Simulation summary

amorphous phase of SiO2, reaction Si-O + H2 → Si-H + H-O of one molecule with one Si-O bond, at one 1.62 Å bond picked for a low transition state, with the attacked Si bonded to 4 O, and the leaving O to 2 Si at an angle of 132° to the bond, in the product
functional: r²SCAN+rVV10
remark: a learned potential made the glass
Si(attacked)–O(leaving) distance: 2.70 Å
Si–H attack distance (target atom to the attacking atom of the molecule): 1.46 Å
attacking hydrogen–transferred hydrogen separation: 3.34 Å
internuclear distance r from the migrating H to the leaving-group O: 0.97 Å

porous organosilicate glass (SiCOH) with two methyl groups to three Si (modelled as Si27C18O45H54), reaction Si-O + HBr → Si-Br + H-O of one molecule with one Si-O bond, at one 1.64 Å bond picked for a low transition state, with the attacked Si bonded to 3 O and 1 C, and the leaving O to 2 Si at an angle of 133° to the bond, at the transition state
functional: r²SCAN+rVV10
remark: the glass is a bond-switching model
Si(attacked)–O(leaving) distance: 1.85 Å
distance from the molecule-derived Br to the attacked Si site: 2.74 Å
distance between the Br of the molecule and the transferred H: 2.05 Å
internuclear distance r from the migrating H to the leaving-group O: 1.01 Å